First-principles data

## perovskite CaRhO3 (Pnma)
DFT-r2SCAN results
modulus of rigidity (G): 76 GPa
Young's modulus (Y): 201 GPa